crystal	space group	case	functional	formation energy [eV]
Cu2OSe	No. 115	neutral selenium self-interstitial, 32-atom supercell, referenced to the pure elements	PBE	1.3